DFT results

formula, symmetry, functional, heat of formation [eV atom⁻¹]
rhombohedral Zn3MgSe3Te, R3m, PET-MAD-S 1.6 (machine-learned potential), -0.92
tetragonal Ti2V2Mn intermetallic, I4/mmm, DFT-r2SCAN, -0.02